{"formula": "GaAs", "sg": "F-43m", "case": "sheared along [001] on (110), cell otherwise free to relax", "xc": "RPBE", "remark": "the same calculation in r2SCAN missed its lab check", "theoretical shear strength at the first true-stress peak [GPa]": 10.5}
{"formula": "bare (10-10) surface of wurtzite ZnO", "case": "etch step HCl(g) → Cl (on 1 Zn) + H (on 1 O) (HCl splitting its H-Cl bond, starting over Zn and O), simulation box with 1.34 nm² in-plane area", "xc": "rev-vdW-DF2//r2SCAN+rVV10", "remark": "not checked against measurements", "E(product) − E(separated reactants) [eV]": -1.85, "energy of the same dissociation (from the separated reactants to its lowest product found, which may be bonded otherwise than in the equation) [eV]": -1.98}